Computed values

formula & system & functional & remark & isotropic hyperfine interaction with the indium-115 nucleus [MHz] & smallest-magnitude principal value of the ¹¹⁵In hyperfine tensor [MHz] & ¹¹⁵In hyperfine interaction along the principal axis of second-strongest coupling [MHz] & ¹¹⁵In A-tensor principal value (largest by absolute value) [MHz] \\
\hline
low-density a-InGaZnO$_4$ (ρ = 5.53 g/cm³) & In atom (neighbours O at 2.05, 2.09, 2.11, 2.15 and 2.49 Å; nearest metal Ga at 3.04 Å; 3.69 Å from the defect) at an O vacancy holding one H (charge 0; as H on metal; the missing O was bonded to 2 In and 1 Zn; nearest metals Zn at 1.9 Å, In at 2.2 Å, In at 2.2 Å, In at 3.2 Å and Zn at 3.2 Å) & LAK on r2SCAN geometries & not checked against measurements; a learned potential made the glass; it may ionize in a larger cell; the isotropic part lacks core polarization; this form is never the stable one in HSE06 & 52.7 & 51.2 & 51.4 & 55.5 \\